Task: estimate the DFT-LDA result for Hf2ZrPtSe7Te (Pm) (remark: doubtful: it includes the strain energy of another functional's geometry).
Answer: energy of mixing from Hf2Zr2Se7Te and Hf2Pt2Se7Te in the Pm structure 23.91 meV/atom